SiC (space group #8), Sb incorporated on the Si sublattice (SbSi) (site 3 of 4), substitution level 1/16 | WC | total spin moment per cell: 0.999 Bohr magnetons | highest spin moment of any atom: 0.093 Bohr magnetons
ordered MgS0.5Se0.5(11-20) surface (space group #166), 5.6 Å thick film | GGA-PBEsol | ionization potential (IP): 4.60 eV